[LAK on r²SCAN geometries] InGaZnO4 in a low-density amorphous state at 4.75 g/cm³, O atom (bonded to 2 Ga and 1 Zn at 1.83 to 2.07 Å), undefected host, quenched structure no. 6 (remark: such values missed their lab check; a learned potential made the glass): ¹⁷O quadrupolar coupling constant C_Q = -4.59 MHz
[LAK on r²SCAN geometries] amorphous In-Ga-Zn oxide (In:Ga:Zn = 1:3:6), O atom (bonded to 1 Ga and 3 Zn; 3.58 Å from the defect) at an O vacancy holding two H (charge +2; as one H on metal and a hydroxyl; the missing O was bonded to 1 In, 1 Ga and 2 Zn; nearest metals Ga at 1.9 Å, Zn at 2.0 Å, Zn at 2.2 Å, In at 3.1 Å and Ga at 3.5 Å) (remark: such values missed their lab check; a learned potential made the glass; the sign means little, as η is near 1): ¹⁷O quadrupolar coupling constant C_Q = 3.23 MHz
[DFT-r2SCAN] amorphous phase of In-Ga-Zn-O with 2:2:1 cation stoichiometry, O atom (bonded to 1 In, 2 Ga and 1 Zn; to 2 In and 2 Ga without the defect; 3.42 Å from the defect) at interstitial H (charge +1; as a hydroxyl; nearest metals Zn at 2.4 Å, Zn at 2.6 Å, In at 2.7 Å, In at 2.7 Å and In at 2.8 Å) (remark: such values missed their lab check; a learned potential made the glass): ¹⁷O quadrupolar coupling constant C_Q = 4.37 MHz, EFG asymmetry parameter η = 0.18
[HSE06 on r²SCAN geometries] amorphous In2O3, O atom (bonded to 4 In; to 3 In without the defect; 2.72 Å from the defect) at an O vacancy holding one H (charge -1; as H on metal; the missing O was bonded to 3 In; nearest metals In at 1.4 Å, In at 1.9 Å, In at 2.3 Å, In at 3.1 Å and In at 3.8 Å) (remark: such values missed their lab check; a learned potential made the glass; metals trap two of the electrons, and in HSE06 such forms are almost never as stable as charge +1): ¹⁷O quadrupolar coupling constant C_Q = 3.92 MHz
[LAK on r²SCAN geometries] amorphous phase of In-Ga-Zn-O with 3:2:1 cation stoichiometry, O atom (bonded to 2 In and 2 Ga; 2.61 Å from the defect) at interstitial H (charge -1; as a hydroxyl; nearest metals Zn at 2.3 Å, Ga at 2.5 Å, In at 2.7 Å, In at 2.7 Å and In at 2.7 Å) (remark: such values missed their lab check; a learned potential made the glass; it may ionize in a larger cell; metals trap two of the electrons, and in HSE06 such forms are almost never as stable as charge +1; includes a lasting rearrangement of the glass): ¹⁷O quadrupolar coupling constant C_Q = 3.44 MHz
[LAK on r²SCAN geometries] amorphous Ga2O3, O atom (bonded to 3 Ga; 2.89 Å from the defect) at an O vacancy (charge 0; the missing O was bonded to 3 Ga; nearest metals Ga at 1.5 Å, Ga at 1.6 Å, Ga at 2.5 Å, Ga at 3.3 Å and Ga at 3.3 Å) (remark: such values missed their lab check; a learned potential made the glass): ¹⁷O quadrupolar coupling constant C_Q = 4.76 MHz
[DFT-r2SCAN] amorphous phase of In-Ga-Zn-O with 3:1:2 cation stoichiometry, O atom (bonded to 3 In and 1 Zn; 3.61 Å from the defect) at an O vacancy holding one H (charge +1; as H on metal; the missing O was bonded to 2 In and 2 Zn; nearest metals Zn at 1.9 Å, In at 2.1 Å, In at 2.9 Å, Zn at 3.1 Å and Ga at 3.1 Å) (remark: such values missed their lab check; a learned potential made the glass): ¹⁷O quadrupolar coupling constant C_Q = -1.97 MHz, EFG asymmetry parameter η = 0.47
[HSE06 on r²SCAN geometries] a-Ga-Zn-O (cation ratio Ga:Zn = 2:1), O atom (bonded to 2 Ga and 1 Zn; 3.53 Å from the defect) at interstitial H (charge -1; as H on metal; nearest metals Ga at 1.6 Å, Ga at 2.1 Å, Ga at 2.9 Å, Zn at 3.1 Å and Zn at 3.2 Å) (remark: such values missed their lab check; a learned potential made the glass; usually not the lowest form at this charge; includes a lasting rearrangement of the glass): ¹⁷O quadrupolar coupling constant C_Q = 3.91 MHz
[LAK on r²SCAN geometries] amorphous phase of In-Ga-Zn-O with 1:1:2 cation stoichiometry, O atom (bonded to 1 Ga and 2 Zn; 2.83 Å from the defect) at an O vacancy holding one H (charge +1; as H on metal; the missing O was bonded to 2 In and 2 Zn; nearest metals Zn at 1.9 Å, In at 2.1 Å, In at 2.5 Å, Zn at 3.0 Å and Ga at 3.4 Å) (remark: such values missed their lab check; a learned potential made the glass): ¹⁷O quadrupolar coupling constant C_Q = 4.33 MHz
[HSE06 on r²SCAN geometries] amorphous In-Ga oxide (In:Ga = 2:1), O atom (bonded to 4 In; 2.84 Å from the defect) at an O vacancy holding one H (charge -1; as H on metal; the missing O was bonded to 2 In and 1 Ga; nearest metals In at 1.8 Å, In at 2.2 Å, Ga at 2.9 Å, Ga at 3.2 Å and Ga at 3.2 Å) (remark: such values missed their lab check; a learned potential made the glass; it may ionize in a larger cell; metals trap two of the electrons, and in HSE06 such forms are almost never as stable as charge +1): ¹⁷O quadrupolar coupling constant C_Q = 2.10 MHz
[DFT-r2SCAN] a-In-Ga-O (cation ratio In:Ga = 1:5), O atom (bonded to 2 In and 1 Ga; 3.56 Å from the defect) at an O vacancy (charge +2; the missing O was bonded to 2 In and 2 Ga; nearest metals Ga at 2.0 Å, In at 2.4 Å, In at 3.0 Å, Ga at 3.1 Å and In at 3.3 Å) (remark: such values missed their lab check; a learned potential made the glass; includes a lasting rearrangement of the glass): ¹⁷O quadrupolar coupling constant C_Q = 5.99 MHz, EFG asymmetry parameter η = 0.63
[LAK on r²SCAN geometries] a-In-Zn-O (cation ratio In:Zn = 1:3), O atom (bonded to 1 In and 3 Zn; to 2 In and 2 Zn without the defect; 2.42 Å from the defect) at an O vacancy (charge 0; the missing O was bonded to 1 In and 3 Zn; nearest metals In at 1.7 Å, Zn at 1.8 Å, Zn at 1.9 Å, Zn at 2.3 Å and Zn at 3.4 Å) (remark: such values missed their lab check; a learned potential made the glass): ¹⁷O quadrupolar coupling constant C_Q = -1.07 MHz